DFT results

When MoNi3 in I4/mmm (on the lattice of MoPt3) is calculated with r²SCAN, the density of states N(E) averaged over approximately EF ± 0.2 eV is 0.889 states/eV per atom, the average Fermi velocity is 2.531 10⁵ m/s, the spin polarization around the Fermi energy is 15.69 % and the maximum local spin moment is 0.408 μB.
When TaMoAu2 in Pmmm (lattice parameters set to TaMoIr2 values) is calculated with MS2, the density of states N(E) averaged over approximately EF ± 0.2 eV is 0.884 states/eV per atom and the average Fermi velocity is 3.702 10⁵ m/s.
When ScRhCuSi in F-43m (lattice parameters set to ScRhCuAl values) is calculated with optB88-vdW, the density of states N(E) averaged over approximately EF ± 0.2 eV is 0.566 states/eV per atom and the average Fermi velocity is 4.202 10⁵ m/s.
We ran rVV10 on NbWSe2Te2 in P-6m2 and found that its density of states N(E) averaged over approximately EF ± 0.2 eV is 0.763 states/eV per atom.